compound & symmetry & functional & result \\
\hline
Pd2 S3 Se1 & No. 9 & DFT-HSE06 & calculated band gap 1.72 eV \\
Ba2 I1 N1 & No. 166 & DFT-PBE & density 5.35 g/cm³; energy above competing phases -73 meV/atom; cohesive energy 3.63 eV/atom \\